First-principles data

Compound, Space group, Method, Calculated band gap [eV]
YScGaN3, #156, HSE, 1.84